First-principles data

We ran RPBE on r²SCAN geometries on vacancy-mediated Fe diffusion in NbSi2 [P6222, no. 180] (on Nb's site, paired with a vacancy of Nb) and found that its m_Fe at the TS is 0.95 μB.
We ran PBEsol on r²SCAN geometries on vacancy-mediated Fe diffusion in Ta2C [P-3m1, no. 164] (on Ta's site, paired with a vacancy of Ta) and found that its m_Fe, lowest-energy state is 1.82 μB.
We ran RPBE on rescaled PBEsol geometries on the iron impurity atom on the (111) facet of Pt [Fm-3m, no. 225] (unreconstructed, with the B step (close-packed, with a triangular microfacet), on the vicinal (332) surface with terraces 12.8 Å wide, one Fe per 8.3 Å of step, with Fe attached to the step as an adatom) and found that its μ(Fe) is 3.4 μB.
We ran PBEsol on r²SCAN geometries on a substitutional Fe impurity at the Ti site (Fe_Ti) in Ti2N [P42/mnm, no. 136] and found that its μ(Fe) is 1.44 μB.
When vacancy-mediated Fe diffusion in WC [P-6m2, no. 187] (on W's site, paired with a vacancy of W) is calculated with optB86b-vdW on r²SCAN geometries, the m_Fe at the TS is 0 μB.